crystal  space group  case  functional  remark  result
GaN  -  Si–Ca complex (Si_Ga–Ca_Ga), in its lowest form at each charge  HSEsol  not checked against measurements  Ω_rel for q = +1 with EF at the valence-band maximum 5.6 Å3; relaxation volume in charge state +1 with the Fermi level at the conduction band minimum 11.5 Å3; gradient of formation energy against tensile biaxial strain, (001) plane, charge +1, p-type limit (EF at VBM) -189 meV/%; dE_f/dε for uniaxial stress ∥ [100] (ε > 0 in tension, q = +1, EF = E_VBM, min. over orientations) -92 meV/%; upper limit over orientations of the formation energy vs. tensile strain slope, uniaxial stress along [100], charge +1, Fermi energy at the valence band edge -46 meV/%
(1̄11) face of monoclinic-phase HfO₂ hydroxylated to 2.3 terminal and 2.3 bridging OH nm⁻² with 2.3 coadsorbed H₂O nm⁻²  -  C atom (bonded to O and 2 C) of intact adsorbed hexafluoroacetylacetone (enol), coverage 0.76 per nm²  HSE06 ΔSCF on r2SCAN+rVV10 geometries  its lab check passed, but had no case like this; at best metastable, as a reacted form is lower; a bond of the surface opens  C 1s binding energy (referenced to the vacuum level of the adsorbate-free surface, calibrated to one measured line) 292.16 eV
amorphous InGaO_x (In/Ga = 2/1)  -  O atom (bonded to 2 In and 1 Ga; 3.20 Å from the defect) at interstitial H (charge +1; as a hydroxyl; nearest metals In at 2.5 Å, In at 2.7 Å, In at 2.7 Å, In at 2.8 Å and In at 2.9 Å)  LAK on r2SCAN geometries  such values missed their lab check; a learned potential made the glass  ¹⁷O quadrupolar coupling constant C_Q 4.17 MHz
InAlP₂  #115  Rh dopant on an Al site (Rh_Al), in the growth that favours it most, with chemical potentials relative to the elements of -1.3 eV for Rh and -1.03 eV for Al  r2SCAN with HSE06 band edges  a lower state may be missing; not checked against measurements  formation energy E_f of the defect with charge +1 for a Fermi level at the top of the valence band 1.85 eV; formation energy E_f of the defect with charge 0 for a Fermi level at the top of the valence band 2.45 eV; defect formation energy E^f for a mid-gap Fermi level 2.45 eV
β-ZrF4(100)  -  ligand transfer F* + CH3COOH → CH3COO* + HF, which hands CH3COO to a top Zr atom (originally bonded to 6 F), 1.54 nm² cell  HSE06-D3(BJ)//r2SCAN+rVV10  r2SCAN+rVV10 missed its lab check on barriers; a lower path may exist; the product has a lower form  overall energy barrier, desorption included (largest energy rise from any state to any later state) 1.91 eV
clean Cu₂O(111)  -  surface Cu atom (bonded to O, and to S of the adsorbate; 0.6 Å below the adsorbate-free surface's top heavy atom) beside intact adsorbed EtSH, coverage 0.81 per nm²  HSE06 ΔSCF on r2SCAN+rVV10 geometries  its lab check passed, but had no case like this; another termination may be more stable; the surface is metastable, as it has a lower form; less sure for a transition metal in a compound  Cu 2p3/2 CLS relative to the substrate component 0.82 eV
Al(CH3CH(CH2)CH3)(iPr-amd) adsorbed on Al-terminated NiAl(100)  -  iPr-amd: N,N'-diisopropylacetamidinate  r2SCAN+rVV10//rev-vdW-DF2  the same calculation in rev-vdW-DF2 missed its lab check  formation energy referenced to solid Al and gas-phase CH₄, NH₃ and H₂ 6.69 eV
reaction cyclo[C(CH3)(CHC(CH3)(O))OSi]* → SiOC(CH3)(CHC(CH3)(O))* on Rh(100)  -  -  harmonic transition-state theory on rev-vdW-DF2  this method missed its lab check on barriers; further bonds break past the saddle  decadic logarithm of the forward rate coefficient in s⁻¹ at 200 °C -0.8; decadic logarithm of the forward rate coefficient in s⁻¹ at 300 °C 1.6; decadic logarithm of the forward rate coefficient in s⁻¹ at 400 °C 3.4; log10 of the reverse rate constant in s⁻¹ at 300 °C 6.0
CuBr(110)  -  reaction Cu(PMe3)2* + Br* → Cu vacancy + CuBr(PMe3)2(g) at a top Cu atom (originally bonded to 3 Br), 1.78 nm² cell  ωB97M-V//r2SCAN+rVV10  not checked against measurements; a state may be metastable; the whole slab distorted, so it may not be the real surface  energy cost of releasing the etch product from the surface into the gas phase 2.29 eV
NiSi₂  #225  Sb dopant on a Ni site (Sb_Ni)  optB86b-vdW on r2SCAN geometries  not checked against measurements  defect formation energy of dissolved Sb, chemical potentials fixed by bulk Sb and bulk Ni 5.28 eV
bare Pt(111)  -  ordered monolayer of the carboxylic acid C12H25NO2 (R-COOH → RCOO* + ½ H2, R = 11-aminoundecyl), 4.28 molecules per nm², 2 per cell  BEEF-vdW on rev-vdW-DF2 geometries  not checked against measurements  reaction energy per molecule relative to the uncoated surface and gas-phase molecules (negative = favorable) -0.51 eV; surface work function prior to functionalisation 5.92 eV
a-InGaZnO₄ with 6.9 surface OH sites per nm²  -  gain peak (mostly the O-H stretch of weakly hydrogen-bonded OH bonded to two Zn) in the infrared difference spectrum (after less before, reacting groups only, field normal to the surface, 20 cm-1 line width) of the step O-H* + MoO2Cl2 → O-MoO2Cl* + HCl, 1.2 nm² cell  r2SCAN+rVV10  such values missed their lab check in r2SCAN+rVV10; one small patch, and a learned potential made the glass; the product may have lower forms  harmonic frequency 3713 cm-1